Simulation summary

FrMnFeF₆ (Imma) | r2SCAN+U | atomic volume: 16.8 Å³ per atom
Rh₃PtB₂ (Pm) | r2SCAN (remark: metallic, and in good metals electrons carry most of the heat) | Pugh's ratio B/G: 3.97 | vl: 5.28 km s⁻¹ | transverse sound velocity: 2.29 km s⁻¹ | Debye sound velocity vD: 2.59 km s⁻¹ | Debye characteristic temperature: 335 K | minimal lattice thermal conductivity (k_min): 1.0 W/(m K)
Li₄MnSi₂O₇ (Cc) | HSE06 | calculated minimum direct band gap: 5.15 eV
NbMnNiPt (Pmmm) | r2SCAN | Nb 4d projected DOS at the Fermi level (states/eV per Nb atom): 0.37 | Mn 3d projected DOS at the Fermi level (states/eV per Mn atom): 0.27 | Ni 3d projected DOS at the Fermi level (states/eV per Ni atom): 0.31 | Pt 5d projected DOS at the Fermi level (states/eV per Pt atom): 0.15
LaBi2 (Cmmm) | r2SCAN+rVV10 | 5d orbital population per La atom (occupied states): 2.1 | 4f orbital population per La atom (occupied states): 0.2 | occupied La 4f band center relative to the Fermi level: -1.37 eV | 6s orbital population per Bi atom (occupied states): 1.7 | occupied Bi 6s band center relative to the Fermi level: -11.01 eV | 6p orbital population per Bi atom (occupied states): 3.3
La₆FeCl₁₁ (C2/m) | r2SCAN+rVV10 shifted to the HSE06 gap | calculated excess of the optical onset over the energy gap: 0.50 eV | threshold energy for direct absorption of 10 per micrometer: 1.56 eV | α_direct at λ = 589 nm: 7.8 per μm | limiting efficiency of a 0.5-micrometre-thick solar cell based on the direct absorption spectrum: 16.2 %
AlSiS (R-3m) | r2SCAN+rVV10 | conduction-band effective mass: 0.60 m₀
La4MgAl (C2/m) | r2SCAN | magnitude of the Al quadrupole coupling constant: 1.55 MHz | highest zero-field quadrupole resonance frequency of the Al nuclei: 0.456 MHz
TiW(PO₄)₃ (R3c) | r2SCAN+U | magnitude of the spin contribution to the tungsten magnetic moment in the presence of SOC: 0.42 Bohr magnetons
C₁₂H₁₂Cl₄N₂Pd (P-1) | r2SCAN+rVV10 | DOS effective mass md* of the conduction band: 1.4 m₀ | NC (300 K): 4.2e+19 cm⁻³ | energy separation to the next conduction band: 0.56 eV | hole eff. mass: 4.0 m₀ | density of states effective mass of holes: 6.6 m₀ | Nv at 300 K: 4.2e+20 cm⁻³
Ta₅Mo₄Cr (P4/mmm) | r2SCAN | Ta–Cr nearest-neighbor distance: 2.73 Å | Ta–Mo nearest-neighbor distance: 2.77 Å
ScTiW2C3 (Cm) | r2SCAN | W–C nearest-neighbor distance: 2.05 Å | Ti–C nearest-neighbor distance: 2.12 Å | Sc–C nearest-neighbor distance: 2.24 Å
Tm₅Ir₄Si₁₀ (P4/mbm) | r2SCAN | Tm 5d projected DOS at the Fermi level (states/eV per Tm atom): 0.45 | Ir 5d projected DOS at the Fermi level (states/eV per Ir atom): 0.32 | Si 3p projected DOS at the Fermi level (states/eV per Si atom): 0.23
Ti₄GeC₂Bi (P-6m2) | r2SCAN | unscreened free-electron (Drude) plasma energy: 4.96 eV | minimum unscreened plasma energy over polarizations: 2.38 eV | lowest volume plasmon energy Ep: 16.87 eV | solar-weighted absorptance of an optically thick sample: 43 % | T_lum (film thickness 10 nm): 27 % | width of the hyperbolic frequency range: 0.00 eV
Hf₇Co₂Sn₂ (Imm2) | r2SCAN | heat of formation: -0.28 eV per atom
TlPaI6 (C2/m) | r2SCAN+rVV10 shifted to the HSE06 gap | static index of refraction (electronic only): 2.19 | electronic contribution to the dielectric constant: 4.81 | refractive index at a wavelength of 589 nm: 2.39 | optical anisotropy Δn in the long-wavelength limit: 0.084 | birefringence value (Δn) at λ = 589 nm: 0.126 | threshold energy for direct absorption of 1 per micrometer: 2.69 eV
CoRh₂Ir₉ (P4/mmm) | r2SCAN | heat of formation: 0.01 eV per atom
AgGaSn (Imm2) | r2SCAN | unscreened free-electron (Drude) plasma energy: 5.74 eV | minimum unscreened plasma energy over polarizations: 5.30 eV | lowest volume plasmon energy Ep: 13.09 eV | Q_LSP (−ε′/ε″) at 633 nm: 0.51 | solar-weighted absorptance of an optically thick sample: 28 % | T_lum (film thickness 10 nm): 17 %
MgCo₆Ga₆ (Immm) | r2SCAN | average QTAIM atomic volume of Mg: 5.9 Å^3 | average QTAIM atomic volume of Co: 12.8 Å^3 | average QTAIM atomic volume of Ga: 15.1 Å^3
Li2CaTa2O7 (I4/mmm) | r2SCAN | elastic constant C11: 381 GPa | elastic constant C12: 81.4 GPa | elastic constant C13: 66.5 GPa | elastic constant C33: 109 GPa | elastic constant C44: 81.4 GPa | elastic constant C66: 85.4 GPa
CdNiSnO₄ (Imma) | r2SCAN+U | convex hull distance ΔE_hull: 0.0 meV per atom | density ρ: 6.67 g/cm^3 | energy of formation including the spin-orbit interaction: -1.589 eV per atom
Cs4AmO4 (C2/m) | r2SCAN | convex hull distance ΔE_hull: 0.0 meV per atom | cohesive energy of the solid: 3.68 eV per atom | density ρ: 6.19 g/cm^3 | energy of formation including the spin-orbit interaction: -1.903 eV per atom
LiVHP₂O₇ (P-1) | r2SCAN+U | electron m* at 18° relative to [10−1]: 0.52 m₀ | electron m* at 15° relative to [101]: 0.56 m₀ | electron effective mass at 10° from the b axis: 0.64 m₀
V₆CrPt (Amm2) | r2SCAN | mean Bader effective charge QB of V: 0.31 e | mean Bader effective charge QB of Cr: -0.15 e | mean Bader effective charge QB of Pt: -1.74 e
Sr2Pd4In3Sn (P-4m2) | r2SCAN | density of states at the Fermi energy including spin-orbit interaction: 0.45 per eV per atom
Sc₂CoCu (P4/mmm) | r2SCAN | R(450 nm): 41 % | R(550 nm): 45 % | R(633 nm): 43 % | R(650 nm): 43 %
Sr₃LaCu₂O₈ (Amm2) | r2SCAN | atomic volume: 13.0 Å³ per atom
Sr₂CaPd₄Sb₃ (P-4m2) | r2SCAN | Pd–Sb nearest-neighbor distance: 2.61 Å | Ca–Pd nearest-neighbor distance: 2.81 Å | Sr–Pd nearest-neighbor distance: 3.43 Å
V₃Ga₂N (P4₁32) | r2SCAN (remark: metallic, and in good metals electrons carry most of the heat) | Pugh's ratio B/G: 1.75 | vl: 7.24 km s⁻¹ | transverse sound velocity: 4.12 km s⁻¹ | Debye sound velocity vD: 4.58 km s⁻¹ | Debye characteristic temperature: 600 K | minimal lattice thermal conductivity (k_min): 1.7 W/(m K)
AgSnSi₂Te₆ (C2/c) | r2SCAN+rVV10 | average QTAIM atomic volume of Ag: 22.7 Å^3 | average QTAIM atomic volume of Sn: 25.2 Å^3 | average QTAIM atomic volume of Si: 16.9 Å^3 | average QTAIM atomic volume of Te: 38.5 Å^3
ThCd₂ (P6/mmm) | r2SCAN | CIELAB lightness L*: 88 | CIELAB a*: -5 | b*: 8 | chroma C*: 10
Sc₂ZrIr₂ (P-3m1) | r2SCAN | Drude plasma energy ħΩ_p: 4.35 eV | Fermi-surface rms average of vF: 5.27 ×10⁵ m/s | ρ0 × λ: 14.1 ×10⁻¹⁶ Ω m² | min. plasma freq.: 4.31 eV | maximum plasma frequency: 4.41 eV | figure of merit ρλ along the optimal transport axis: 13.7 ×10⁻¹⁶ Ω m²